With r2SCAN meta-GGA, we obtain for the neutral point defect V_Ga in GaAlBAs₃ in Imm2, orthorhombic (54 atoms per supercell) a mean outward shift of the defect site's first shell of neighbours of -0.208 Å and a largest shift of a host atom of 0.291 Å. Calculations on a neutral Pd vacancy (site 3 of 5) in Pd7Ag5 in Pmm2 (36-atom cell) with r2SCAN meta-GGA yield a mean outward shift of the defect site's first shell of neighbours of -0.026 Å and a largest shift of a host atom of 0.039 Å. Calculations on the neutral point defect V_Co (site 6 of 6) in Co-Cu compound Co₃Cu₂ in Cm, monoclinic (30 atoms per supercell) with r2SCAN meta-GGA yield a mean outward shift of the defect site's first shell of neighbours of -0.015 Å and a largest shift of a host atom of 0.061 Å. Calculations on a neutral O vacancy (site 3 of 3) in SrTiVO5 in C2/c (32-atom cell) with r2SCAN meta-GGA yield a mean outward shift of the defect site's first shell of neighbours of 0.335 Å and a largest shift of a host atom of 0.347 Å. Calculations on a neutral Nb-on-Mo antisite (site 1 of 2) in NbMo2ReS8 in Pmm2 (24-atom cell) with r2SCAN+D3(BJ) yield a mean outward shift of the defect site's first shell of neighbours of 0.042 Å and a largest shift of a host atom of 0.051 Å. With r2SCAN meta-GGA, we obtain for a neutral As-on-Sb antisite (4-fold site) in Sr2Cu4AsSb3 in P-4m2 (30-atom cell) a mean outward shift of the defect site's first shell of neighbours of -0.132 Å and a largest shift of a host atom of 0.133 Å. Calculations on the neutral point defect V_Al (site 2 of 2) in indium gallium aluminum phosphide In₃GaAl₂P₆ in Pm, monoclinic (24 atoms per supercell) with r2SCAN meta-GGA yield a mean outward shift of the defect site's first shell of neighbours of -0.047 Å and a largest shift of a host atom of 0.315 Å. Calculations on the neutral point defect V_Ga (next to 4 Al and 8 Ga) in Ga-Al-Sn compound Ga₆AlSn in P4/mmm, tetragonal (32 atoms per supercell) with GGA-PBEsol yield a mean outward shift of the defect site's first shell of neighbours of -0.102 Å. With r2SCAN meta-GGA, we obtain for the neutral point defect V_Nb (site 3 of 5) in ordered NbAs₀.₃₇₅P₀.₆₂₅ in Cmm2, orthorhombic (32 atoms per supercell) a mean outward shift of the defect site's first shell of neighbours of 0.006 Å and a largest shift of a host atom of 0.059 Å. Calculations on the neutral point defect Ca_Ba (site 1 of 3) in ordered Ba₀.₇₅Ca₀.₂₅ in C2/m, monoclinic (32 atoms per supercell) with GGA-PBEsol yield a mean outward shift of the defect site's first shell of neighbours of -0.059 Å and a largest shift of a host atom of 0.081 Å. With r2SCAN meta-GGA, we obtain for the neutral point defect V_Au in La-Au-Zn compound LaAu₂Zn₂ in I4/mmm, tetragonal (25 atoms per supercell) a mean outward shift of the defect site's first shell of neighbours of -0.162 Å and a largest shift of a host atom of 0.211 Å. Calculations on a neutral Te vacancy (next to 4 Ni) in AuNi5Te8 in I-4m2 (28-atom cell) with r2SCAN meta-GGA yield a mean outward shift of the defect site's first shell of neighbours of 0.524 Å and a largest shift of a host atom of 1.534 Å. With r2SCAN meta-GGA, we obtain for the neutral point defect Ga_La in lanthanum copper gallium germanide LaCu₂GaGe in I4mm, tetragonal (25 atoms per supercell) a mean outward shift of the defect site's first shell of neighbours of -0.005 Å and a largest shift of a host atom of 0.123 Å. With r2SCAN meta-GGA, we obtain for the neutral point defect V_As in Sc₃As₂Te in I4/mmm, tetragonal (30 atoms per supercell) a mean outward shift of the defect site's first shell of neighbours of 0.152 Å and a largest shift of a host atom of 0.267 Å. With r2SCAN meta-GGA, we obtain for the neutral point defect Sn_Zr (site 2 of 2) in ZrSnS₂Se₂ in Cm, monoclinic (24 atoms per supercell) a mean outward shift of the defect site's first shell of neighbours of 0.010 Å and a largest shift of a host atom of 0.165 Å. With r2SCAN meta-GGA, we obtain for a neutral Pd-on-Bi antisite in ZrPd6Bi in P4/mmm (32-atom cell) a mean outward shift of the defect site's first shell of neighbours of -0.051 Å and a largest shift of a host atom of 0.061 Å. Calculations on the neutral point defect V_Co (next to 6 Al and 2 Ti) in Ti-Co-Al compound TiCo₆Al₅ in Cmmm, orthorhombic (36 atoms per supercell) with r2SCAN meta-GGA yield a mean outward shift of the defect site's first shell of neighbours of -0.079 Å and a largest shift of a host atom of 0.118 Å. Calculations on a neutral Al vacancy in Pt5Al in P4/mmm (54-atom cell) with r2SCAN meta-GGA yield a mean outward shift of the defect site's first shell of neighbours of -0.040 Å and a largest shift of a host atom of 0.127 Å. With r2SCAN+rVV10, we obtain for the neutral point defect V_Mo (site 3 of 3) in ZrMo₃S₆Te₂ in P3m1, trigonal (36 atoms per supercell) a mean outward shift of the defect site's first shell of neighbours of 0.022 Å and a largest shift of a host atom of 0.202 Å. With r2SCAN+D3(BJ), we obtain for the neutral point defect V_Te (site 3 of 9) in Bi₂Sb₄Te₉ in P3m1, trigonal (45 atoms per supercell) a mean outward shift of the defect site's first shell of neighbours of -0.159 Å and a largest shift of a host atom of 0.454 Å. Calculations on the neutral point defect Mn_Al in Mn-Au-Al compound MnAu₂Al in P4/mmm, tetragonal (32 atoms per supercell) with r2SCAN meta-GGA (remark: not the ground state) yield a mean outward shift of the defect site's first shell of neighbours of 0.028 Å and a largest shift of a host atom of 0.094 Å. Calculations on the neutral point defect N_C in Hf₂ZrC₂N in P3̄m1, trigonal (24 atoms per supercell) with r2SCAN meta-GGA yield a mean outward shift of the defect site's first shell of neighbours of 0.009 Å and a largest shift of a host atom of 0.024 Å. Calculations on the neutral point defect V_Sb (4-fold site) in lanthanum palladium gold antimonide La₂Pd₄AuSb₃ in P4̄m2, tetragonal (30 atoms per supercell) with GGA-PBEsol yield a mean outward shift of the defect site's first shell of neighbours of -0.842 Å and a largest shift of a host atom of 1.466 Å. Calculations on the neutral point defect Ca_Mo in CaMo₂Ge₂C in P4/mmm, tetragonal (24 atoms per supercell) with r2SCAN meta-GGA yield a mean outward shift of the defect site's first shell of neighbours of 0.101 Å and a largest shift of a host atom of 0.109 Å. Calculations on the neutral point defect V_Sb (site 3 of 7) in InGa₇PSb₇ in Cm, monoclinic (32 atoms per supercell) with r2SCAN meta-GGA yield a mean outward shift of the defect site's first shell of neighbours of -0.261 Å and a largest shift of a host atom of 0.811 Å. Calculations on the neutral point defect V_Te (site 2 of 3) in mercury zinc telluride HgZn₅Te₆ in P4̄m2, tetragonal (24 atoms per supercell) with r2SCAN meta-GGA yield a mean outward shift of the defect site's first shell of neighbours of -0.041 Å and a largest shift of a host atom of 1.007 Å. With r2SCAN meta-GGA, we obtain for the neutral point defect Ga_Ge (site 2 of 3) in lanthanum copper gallium germanide La₂Cu₃GaGe₄ in P4̄m2, tetragonal (30 atoms per supercell) a mean outward shift of the defect site's first shell of neighbours of 0.001 Å and a largest shift of a host atom of 0.051 Å. Calculations on the neutral point defect V_Ga (site 2 of 6) in Ga₆Al₂N₅P₃ in Pm, monoclinic (32 atoms per supercell) with r2SCAN meta-GGA yield a mean outward shift of the defect site's first shell of neighbours of 0.261 Å and a largest shift of a host atom of 0.323 Å. With r2SCAN meta-GGA, we obtain for the neutral point defect V_Sc in scandium germanide ScGe₃ in Cmcm, orthorhombic (32 atoms per supercell) a mean outward shift of the defect site's first shell of neighbours of -0.071 Å and a largest shift of a host atom of 0.100 Å. Calculations on the neutral point defect Si_Ir in uranium iridium silicide UIrSi₃ in I4mm, tetragonal (25 atoms per supercell) with GGA-PBEsol yield a mean outward shift of the defect site's first shell of neighbours of -0.042 Å and a largest shift of a host atom of 0.439 Å. Calculations on the neutral point defect V_Ni (site 1 of 2) in Nb-Ni-Al compound NbNi₄Al₅ in P4/mmm, tetragonal (40 atoms per supercell) with r2SCAN meta-GGA yield a mean outward shift of the defect site's first shell of neighbours of -0.063 Å and a largest shift of a host atom of 0.069 Å. Calculations on the neutral point defect P_In (site 4 of 4) in In₄Al₃P₄As₃ in P1, triclinic (28 atoms per supercell) with HSE06 hybrid DFT yield a mean outward shift of the defect site's first shell of neighbours of -0.107 Å and a largest shift of a host atom of 0.269 Å.